{"formula": "TiZn", "sg": "P4/mmm", "xc": "r2SCAN+rVV10", "magnetization M [μB per atom]": 0.00}
{"formula": "LiMgAlF6", "sg": "P312", "xc": "HSE06", "calculated minimum direct band gap [eV]": 10.20, "density [g/cm³]": 3.28, "E_hull (compound itself excluded from the hull) [meV atom⁻¹]": 40}
{"formula": "NaVO2", "sg": "R-3m", "xc": "PBE", "magnetization M [μB per atom]": 0.00}
{"formula": "Co3Fe3O8", "sg": "C2/m", "xc": "r²SCAN", "max. atomic moment [Bohr magnetons]": 3.78, "saturation magnetisation μ_0M_s [T]": 0.08, "ferromagnetic stabilization energy relative to the lowest competing magnetic order [meV per magnetic atom]": -251}
{"formula": "ScCrO2", "sg": "R-3m", "xc": "r2SCAN+U", "calculated minimum direct band gap [eV]": 0.77}
{"formula": "Mg3WN4", "sg": "Pmn21", "xc": "r²SCAN", "magnetization M [μB per atom]": 0.00}
{"formula": "Cs5Co2O7", "sg": "Cmce", "xc": "r2SCAN+U", "max. atomic moment [Bohr magnetons]": 2.84, "saturation magnetisation μ_0M_s [T]": 0.04, "ferromagnetic stabilization energy relative to the lowest competing magnetic order [meV per magnetic atom]": -237}
{"formula": "Sr2GeWO6", "sg": "R3", "xc": "r2SCAN+rVV10", "cell volume per atom [A^3/atom]": 15.1}
{"formula": "NaPbSb", "sg": "P63mc", "xc": "r²SCAN", "formation energy [eV atom⁻¹]": -0.33}
{"formula": "Sc3Ti2Ir3", "sg": "P63/mcm", "xc": "r²SCAN", "formation energy [eV atom⁻¹]": -0.86}
{"formula": "NaCrO3", "sg": "Pnma", "xc": "r2SCAN+U", "max. atomic moment [Bohr magnetons]": 0.88, "saturation magnetisation μ_0M_s [T]": 0.00, "ferromagnetic stabilization energy relative to the lowest competing magnetic order [meV per magnetic atom]": -22}
{"formula": "AgInSeS", "sg": "I212121", "xc": "HSE06", "calculated VBM–CBM gap [eV]": 1.22}
{"formula": "Tl2SrCl4", "sg": "P4/mmm", "xc": "r²SCAN", "formation energy [eV atom⁻¹]": -1.85}
{"formula": "MgZn3Te4", "sg": "P-43m", "xc": "r2SCAN+rVV10", "formation energy [eV atom⁻¹]": -0.64}
{"formula": "half-Heusler LiMgBi", "observed": "band gap 0.4 eV (antifluorite type)", "xc": "HSEsol", "calculated minimum direct band gap [eV]": 1.13, "calculated band gap including spin-orbit coupling [eV]": 0.49, "density [g/cm³]": 5.25, "E_hull (compound itself excluded from the hull) [meV atom⁻¹]": -66}
{"formula": "NaAgS", "sg": "Cmcm", "xc": "HSEsol", "formation energy [eV atom⁻¹]": -0.66}
{"formula": "Ac2MnPtO6", "sg": "P21/c", "xc": "r2SCAN+U", "max. atomic moment [Bohr magnetons]": 4.05, "saturation magnetisation μ_0M_s [T]": 0.00, "ferromagnetic stabilization energy relative to the lowest competing magnetic order [meV per magnetic atom]": -35}
{"formula": "Na2W2O7", "sg": "C2/m", "xc": "PBE", "magnetization M [μB per atom]": 0.00}
{"formula": "K2FeO4", "sg": "Pnma", "xc": "r²SCAN", "cell volume per atom [A^3/atom]": 16.2}
{"formula": "RbAu3P6", "sg": "P2/m", "xc": "r²SCAN", "density [g/cm³]": 6.05, "E_hull (compound itself excluded from the hull) [meV atom⁻¹]": -17, "energy of cohesion [eV atom⁻¹]": 3.43}
{"formula": "HfOsAs", "sg": "P-62m", "case": "compare: mixture", "xc": "PBEsol against the same mixture", "ΔE vs. competing-phase mixture (PBEsol) [meV atom⁻¹]": 108}
{"formula": "β-K2CO3", "sg": "C2/c", "xc": "PBE", "calculated VBM–CBM gap [eV]": 3.74}
{"formula": "Li2TiBO5", "sg": "P4/nmm", "xc": "r²SCAN", "density [g/cm³]": 3.07, "E_hull (compound itself excluded from the hull) [meV atom⁻¹]": 142, "energy of cohesion [eV atom⁻¹]": 5.65, "electronic DOS g(E_F) [per eV per atom]": 0.27}
{"formula": "AcScO3", "sg": "Pnma", "xc": "r²SCAN", "formation energy [eV atom⁻¹]": -3.82}